Calculations on hexagonal AuCu5 [P-62m] with HSE06 yield a calculated band gap of 0.00 eV.